DFT results

tetragonal Co4FeMn3 (space group P4/mmm) | time-dependent r2SCAN | energy of the dominant peak in the electron energy-loss spectrum from time-dependent DFT 25.5 eV
double perovskite MoMnBa2O6 (space group Fm-3m) | time-dependent r2SCAN | energy of the dominant peak in the electron energy-loss spectrum from time-dependent DFT 27.2 eV
cubic AlLiSi (space group F-43m) | time-dependent r2SCAN | energy of the dominant peak in the electron energy-loss spectrum from time-dependent DFT 14.9 eV
chalcopyrite MgSiP2 | time-dependent r2SCAN | energy of the dominant peak in the electron energy-loss spectrum from time-dependent DFT 16.8 eV
orthorhombic RuRb2O4 (space group Pnma) | time-dependent r2SCAN | energy of the dominant peak in the electron energy-loss spectrum from time-dependent DFT 26.4 eV
cubic Pd2MnAs (space group Fm-3m) | time-dependent r2SCAN | energy of the dominant peak in the electron energy-loss spectrum from time-dependent DFT 22.7 eV
CaPtGe (space group Pnma) | time-dependent r2SCAN | energy of the dominant peak in the electron energy-loss spectrum from time-dependent DFT 16.7 eV
MnP-type NiGe | time-dependent r2SCAN | energy of the dominant peak in the electron energy-loss spectrum from time-dependent DFT 19.8 eV